Calculations on neutral I on the Br site (site 2 of 3) in Zr2IBr5 (Amm2) (32-atom cell) with r2SCANh yield a calculated widest gap near the Fermi level of 1.110 eV.